Calculated properties

HSE06 run on LiNbO3-type ZnGeO3 (R3c) (remark: doubtful: it includes the strain energy of another functional's geometry) finished: formation energy = -1.61 eV per atom